* clean Si(001)-2×1, with its top layer of Sb, neutral Bi atom on Si's site, 2.36 nm² cell: rev-vdW-DF2//r2SCAN+rVV10 (remark: r2SCAN+rVV10 missed its lab check; includes a rearrangement of the surface) second-layer (first subsurface layer) segregation energy, referenced to the ninth layer, negative if favourable -0.60 eV, energy of the atom in the third layer under a dimer row relative to the ninth layer 0.18 eV, energy change on moving the atom from the ninth to the fourth layer, beneath a dimer row 0.14 eV
* clean Ge(001)-(2×1) under −3.0% biaxial strain, neutral B atom on Ge's site, lateral cell area of 1.20 nm²: RPBE//r2SCAN+rVV10 (remark: r2SCAN+rVV10 missed its lab check; includes a rearrangement of the surface) second-layer (first subsurface layer) segregation energy, referenced to the ninth layer, negative if favourable 0.03 eV